Solute K atoms in cubic ruthenium monosilicide in #221 (chemical-potential range limited by precipitation of the pure elements or by vacancies forming spontaneously, without other compounds as competing phases) was studied in optB86b-vdW on r2SCAN geometries (remark: the same calculation in r2SCAN missed its lab check; may not be converged with the cell's size; this route is in doubt), where its equilibrium Ea for Ru-vacancy-assisted diffusion from the ground-state site, Ru-rich equals 6.75 eV, its equilibrium activation energy Q for diffusion via Si vacancies in the Ru-rich limit, measured from its lowest-energy site equals 1.85 eV, its equilibrium activation energy Q for diffusion via Ru vacancies in the Si-rich limit, measured from its lowest-energy site equals 4.95 eV and its equilibrium Ea for Si-vacancy-assisted diffusion from the ground-state site, Si-rich equals 2.45 eV.